Ag2ZnSiO4 (Pc, monoclinic), (001) plane strained biaxially by +1.5% / r²SCAN / E_strain: 1.976 meV atom⁻¹ / average in-plane stress (tensile positive): 1.634 GPa
alpha-quartz SiO2, (0001) biaxial strain, ε∥ = +2%, ε⊥ = 0 / Vashishta (force field) / E_strain: 2.677 meV atom⁻¹ / average in-plane stress (tensile positive): 1.639 GPa
CsKCd2SPo2 (Cm, monoclinic), (001) plane strained biaxially by +1.2% / GGA-PBEsol / E_strain: 0.948 meV atom⁻¹ / average in-plane stress (tensile positive): 0.373 GPa
Ga5AlP2As4 (R3), +3.6% uniaxial strain along [1-100] / LDA / E_strain: 10.06 meV atom⁻¹ / uniaxial stress (+ tensile, − compressive): 4.075 GPa
Ga4C3 (R-3m, rhombohedral), (0001) plane strained biaxially by +1.6% / PET-OMat-S (machine-learned potential) / E_strain: 6.780 meV atom⁻¹ / average in-plane stress (tensile positive): 5.147 GPa
Mg3BN3 (P6_3/mmc, hexagonal), (11-20) biaxial strain, ε∥ = +1%, ε⊥ = 0 / r²SCAN / E_strain: 1.809 meV atom⁻¹ / average in-plane stress (tensile positive): 2.559 GPa
CsHS (P2_1/m, monoclinic), (010) biaxial strain, ε∥ = +1%, ε⊥ = 0 / GGA-PBEsol / E_strain: 0.472 meV atom⁻¹ / average in-plane stress (tensile positive): 0.250 GPa
Mg2Hg2SSe3 (P3m1, trigonal), (10-10) plane strained biaxially by -1% / GGA-PBEsol / E_strain: 1.093 meV atom⁻¹ / average in-plane stress (tensile positive): -0.652 GPa
InGaAs2 (Cm), +0.75% biaxial strain in the (001) plane / LDA / E_strain: 0.969 meV atom⁻¹ / average in-plane stress (tensile positive): 0.825 GPa
CaO2 (C2/c, monoclinic), (001) biaxial strain, ε∥ = -4.5%, ε⊥ = 0 / r²SCAN / E_strain: 45.91 meV atom⁻¹ / average in-plane stress (tensile positive): -13.94 GPa
Al2Se5 (C2/m, monoclinic), -1% uniaxial strain parallel to [010] / HSE06+D3(BJ) / E_strain: 0.758 meV atom⁻¹ / uniaxial stress (+ tensile, − compressive): -1.059 GPa
SnGeSSe (R3m, rhombohedral), (0001) plane strained biaxially by +1.5% / PET-OMAD-S (machine-learned potential) / E_strain: 2.457 meV atom⁻¹ / average in-plane stress (tensile positive): 1.018 GPa
Y3Ru2Au (P4/mmm, tetragonal), +3% uniaxial strain parallel to [100] / r2SCAN-L (remark: doubtful) / E_strain: 7.072 meV atom⁻¹
LaSbS2F2 (Pmn21), +2.25% biaxial strain in the (001) plane, other dimensions held / r²SCAN / E_strain: 7.391 meV atom⁻¹ / average in-plane stress (tensile positive): 2.446 GPa
Na2PbCdCl6 (R3, rhombohedral), +1.5% uniaxial strain parallel to [1-100] / r²SCAN / E_strain: 0.438 meV atom⁻¹ / uniaxial stress (+ tensile, − compressive): 0.356 GPa
Y2AlSi2 (Immm, orthorhombic), (001) plane strained biaxially by +0.5% / PET-OMAD-S (machine-learned potential) / E_strain: 0.551 meV atom⁻¹ / average in-plane stress (tensile positive): 0.884 GPa
MgZn2S2Se (P3m1, trigonal), (0001) plane strained biaxially by -0.5% / PET-OMat-S (machine-learned potential) / E_strain: 0.412 meV atom⁻¹ / average in-plane stress (tensile positive): -0.600 GPa
BiGaO3 (Cm, monoclinic), (001) plane strained biaxially by +1% / r²SCAN / E_strain: 1.506 meV atom⁻¹ / average in-plane stress (tensile positive): 2.014 GPa
Li2PbGeS3Se (Cm), +2% biaxial strain in the (010) plane, other dimensions held / GGA-PBEsol / E_strain: 4.775 meV atom⁻¹ / average in-plane stress (tensile positive): 1.691 GPa
IrPdO4 (Cmmm, orthorhombic), (001) plane strained biaxially by +2.25% / GGA-PBEsol (remark: doubtful) / E_strain: 10.40 meV atom⁻¹ / average in-plane stress (tensile positive): 6.510 GPa
Al2Se3 (Cc, monoclinic), (001) biaxial strain, ε∥ = +2%, ε⊥ = 0 / r2SCAN+rVV10 / E_strain: 4.736 meV atom⁻¹ / average in-plane stress (tensile positive): 1.429 GPa
Mg2Pd2Al (Immm), +1.5% uniaxial strain along [001], other dimensions held / EAM (force field) (remark: doubtful: it relaxed to a cell whose proportions differ from the given one's by over 8%) / E_strain: 1.250 meV atom⁻¹ / uniaxial stress (+ tensile, − compressive): 1.366 GPa
Ca3AlO (Pm-3m, cubic), -0.5% uniaxial strain parallel to [110] / HSE03 (remark: doubtful: the k-mesh, or the interpolation on it, may be too coarse) / E_strain: 0.193 meV atom⁻¹ / uniaxial stress (+ tensile, − compressive): -0.541 GPa
La6MoO12 (R-3, rhombohedral), (10-10) plane strained biaxially by -0.75% / r²SCAN / E_strain: 1.169 meV atom⁻¹ / average in-plane stress (tensile positive): -1.575 GPa